DFT results

According to r2SCAN, Ge segregated at the Σ9 (114)[11̄0] symmetric tilt grain boundary in bcc Mo (replacing Mo at the most compressed boundary site, coverage of one solute atom per 0.84 nm²) (remark: this method missed its lab check) has an impurity segregation energy with respect to the substitutional position in bulk Mo (negative = attractive) of -1.18 eV.